When [Co(H3SiO4)2(H2O)4]⁺ in aqueous solution (octahedral, singlet, ligand bound by 2 O, protonated at O ×6; ligand, in any protonation state: silicate) is calculated with ωB97M-V/SMD//B3LYP-D4 with no outer waters, the intrinsic atomic orbital partial charge on cobalt is 1.50 e, the mean intrinsic atomic orbital (IAO) charge per H3SiO4 ligand is -0.59 e, the average IAO charge per water ligand is 0.17 e and the most positive H atomic charge (IAO) is 0.446 e.